First-principles data

Within transition-state theory on optB88-vdW//r2SCAN+rVV10 (no better than guessing on published processes), the initial uptake of pentakis(dimethylamido)tantalum after the inhibitor acetic acid (100 Pa; a full layer wherever it stays) on bare Cu(111) vs. methylated amorphous SiO₂ standing in for SiOCH, σ(Si-CH₃) = 2.8 nm⁻², σ(OH) = 1.4 nm⁻² (precursor pressure of 10 Pa) (remark: r2SCAN+rVV10 missed its lab check on sticking probabilities; first steps on ideal surfaces, not a film's selectivity; one patch of a glass that a learned potential made; the limits are for a further step that takes 1 s or no time; the slab may have a lower form; this approach missed its lab check on selectivity; uptake on Cu(111) is rough) is found to have a minimum log10 ratio of the uptake rate on Cu(111) to that on SiOCH at 150 °C of -24.4, a minimum log10 ratio of the uptake rate on Cu(111) to that on SiOCH at 250 °C of -19.7, a minimum log10 ratio of the uptake rate on Cu(111) to that on SiOCH at 350 °C of -16.5, an upper limit of log10 of the uptake rate on Cu(111) over that on SiOCH at 150 °C of -15.1, an upper limit of log10 of the uptake rate on Cu(111) over that on SiOCH at 250 °C of -12.2 and an upper limit of log10 of the uptake rate on Cu(111) over that on SiOCH at 350 °C of -10.2.